Simulation summary

With HSE06, we obtain for FrScO2 (I-42d) a C13 of 39.67 GPa, a C33 of 58.49 GPa, a C44 of 9.81 GPa, a Hill-averaged Poisson ratio of 0.364, a longitudinal acoustic velocity (polycrystalline average) of 3.438 km/s and a vt (polycrystal) of 1.589 km/s.

With SevenNet-0 (machine-learned potential), we obtain for MgHfIrIn (F-43m) a GH of 13.18 GPa, a VRH-averaged elastic modulus E of 38.24 GPa, a C11 of 149.5 GPa, a C12 of 118.9 GPa, a C44 of 11.92 GPa and a Hill-averaged Poisson ratio of 0.451.

With HSEsol, we obtain for Cu₂SiSe₃ (No. 44) (at 2 gigapascals) (remark: doubtful) a computed direct band gap of 0.697 eV.

Calculations on Fe₂PtPd (No. 123) with r2SCAN yield a volume of 14 Å^3/atom.